Calculated properties

CdCoC2O6 (R-3, rhombohedral), neutral V_Co, 40-atom host supercell by r²SCAN (remark: doubtful) => net spin moment of the cell 11 μB, largest spin moment on one atom 2.945 μB